Calculations on a substitutional Hg impurity at the In site in InMg2PN4 (Pmn2_1) (1 in 8) with PBEsol (remark: doubtful) yield a net spin moment of the cell of 0.315 μB and a largest spin moment on one atom of 0.052 μB.